With ωB97X-D3(BJ), we obtain for the gas-phase ligand exchange Ti(N(CH3)2)4 + AlI3 → Ti(N(CH3)2)3I + Al(N(CH3)2)I2 a Ti–N bond distance (reacting bond, first reactant) of 1.90 Å, a Mayer bond order of the reacting Ti-N bond in the first reactant of 0.96, a q_Hirshfeld(Ti) in the first reactant of 0.51 e, a length of the reacting Al–I bond in the second reactant of 2.43 Å, a Mayer bond order of the second reactant's reacting aluminum–iodine bond of 1.29 and a q(Al) (Hirshfeld, second reactant) of 0.35 e.